Simulation summary

r2SCAN+rVV10 gives P4/nmm BiOBr(001) on P4/nmm BiOCl(001) a work of separation of 0.370 J/m², a shortest distance across of 3.65 Å and an interface dipole of -0.0715 eV.